- In3NPAs [P3m1], V_P⁰, 24-atom host supercell: PBEsol electronic density of states near the Fermi level (within about 0.4 eV) 0.222 states/eV per atom